First-principles data

BeTlBr₃ [C2/m], (001) face, d_slab = 16.3 Å by HSE06 => mean nearest-neighbour distance 2.381 angstrom, slab thickness d between the centres of the outermost atoms 14.31 angstrom, minimum interatomic distance 2.129 angstrom
Al2O3 [P21/c], (001) surface, 7.5 Å film by HSE06 => mean nearest-neighbour distance 1.733 angstrom, slab thickness d between the centres of the outermost atoms 9.251 angstrom, minimum interatomic distance 1.698 angstrom
FeCo₄ [I4/m], (110) face, d_slab = 13.2 Å by r2SCAN => mean nearest-neighbour distance 2.395 angstrom, slab thickness d between the centres of the outermost atoms 12.25 angstrom, minimum interatomic distance 2.327 angstrom
Al3P2Sb [Imm2], (100) surface, 12.1 Å film by HSE06 => mean nearest-neighbour distance 2.398 angstrom, slab thickness d between the centres of the outermost atoms 11.00 angstrom, minimum interatomic distance 2.313 angstrom
Hf₂RhZn [P4/mmm], (110) face, d_slab = 11.6 Å by r2SCAN => mean nearest-neighbour distance 2.752 angstrom, slab thickness d between the centres of the outermost atoms 9.544 angstrom, minimum interatomic distance 2.646 angstrom
Mn₃Ni [I4/mmm], (100) face, d_slab = 5.2 Å by PBEsol (remark: doubtful) => mean nearest-neighbour distance 2.402 angstrom, slab thickness d between the centres of the outermost atoms 3.596 angstrom, minimum interatomic distance 2.376 angstrom
NbPd₃Zn₂ [P4/mmm], (110) face, d_slab = 6.0 Å by r2SCAN => mean nearest-neighbour distance 2.618 angstrom, slab thickness d between the centres of the outermost atoms 4.237 angstrom, minimum interatomic distance 2.584 angstrom
B2 PtAl [Pm-3m], (110) surface, 8.6 Å film by r2SCAN => mean nearest-neighbour distance 2.579 angstrom, slab thickness d between the centres of the outermost atoms 6.541 angstrom, minimum interatomic distance 2.518 angstrom